Simulation summary

SiH3Cl* → SiH2Cl* + H* on Si/Ti-terminated Ti5Si3(0001) was studied in RPBE//rev-vdW-DF2 (remark: not checked against measurements; the program warned about an electronic state), where its reaction energy (each species adsorbed separately) equals -0.99 eV.
amorphous InGaZnO4 containing an H_i defect (168-atom model no. 8) was studied in HSE06 (relaxed in HSE06) + transition-state theory with r²SCAN prefactors (remark: a learned potential made the glass; the activation energy is too high, to judge by measurements; corrected for the glass's own relaxation), where its log10 of the defect's diffusivity in cm²/s (charge +1, at 100 °C) equals -18.9 and its log10 of the defect's diffusivity in cm²/s (charge +1, at 200 °C) equals -15.3.
The B_Ga-B_Ga complex in wurtzite GaN (P63mc) (charge +1, C1 symmetry, local vibrational mode: the 12th highest of 13 found about its light atoms, in a phonon gap) was studied in DFT-r2SCAN (remark: its lab check passed, but had no case like this; further local modes may be missing), where its harmonic wavenumber equals 404 cm-1 and its harmonic wavenumber (¹⁰B in place of ¹¹B at both of the defect's B) equals 408 cm-1.
Within LAK with a full core hole on r²SCAN geometries, an O atom (neighbours Ga at 1.93 Å (which has 4 O), Ga at 2.01 Å (4 O), Zn at 2.10 Å (4 O), Zn at 2.12 Å (4 O); 2.54 Å from the defect) at an O vacancy (charge +2; the missing O was bonded to 2 Ga and 1 Zn; nearest metals Ga at 2.0 Å, Ga at 2.4 Å, Zn at 2.9 Å, Ga at 3.0 Å and Zn at 3.7 Å) in amorphous Ga-Zn-O with Ga:Zn = 2:1 (remark: such values missed their lab check; a learned potential made the glass; includes a lasting rearrangement of the glass) is found to have a shift of the onset of the O K-edge absorption (relative to the same atom without the defect) of 0.25 eV and a shift of the centroid of the O K-edge absorption (relative to the same atom without the defect) of -0.30 eV.
Within LAK on r²SCAN geometries, an O atom (of a hydroxyl; neighbours Ga at 1.90 Å (which has 4 O), Zn at 2.08 Å (4 O), Zn at 2.26 Å (5 O); H at 1.012 Å; 1.01 Å from the defect) at interstitial H (charge +1; as a hydroxyl; nearest metals Ga at 2.4 Å, Zn at 2.4 Å, Zn at 2.5 Å, Ga at 2.6 Å and Zn at 2.7 Å) in amorphous Ga-Zn-O with Ga:Zn = 1:5 (remark: such values missed their lab check; a learned potential made the glass; the sign means little, as η is near 1) is found to have a quadrupole coupling C_Q of ¹⁷O of 4.27 MHz and a field-gradient asymmetry η of 0.99.
Within DFT-r2SCAN, Na_i in B4 ZnO (net charge +1 e) is found to have an on-site force constant of Na (softest direction) of 8.6 eV/Å², an on-site force constant of Na (intermediate direction) of 12.3 eV/Å² and an on-site force constant of Na (stiffest direction) of 12.3 eV/Å².
The band of the O-H stretch of weakly hydrogen-bonded OH bonded to Si (the lower in wavenumber of 2 such; one mode per cell) at the reacting site before the step O-H* + SiH3(NiPr2) → O-SiH3* + HNiPr2 on α-cristobalite SiO2(101) with 4.9 single silanols per nm² (1.6 nm² cell) was studied in rev-vdW-DF2 (remark: such values missed their lab check in r2SCAN+rVV10), where its harmonic wavenumber equals 3540 cm-1.
Within rev-vdW-DF2, CH2OH adsorbed on the Rh (100) facet is found to have a net Bader charge on the adsorbate of -0.06 e, a work function change on adsorption (one adsorbate per 1.16 nm²) of -0.38 eV and a highest harmonic wavenumber of the adsorbate of 3458 cm-1.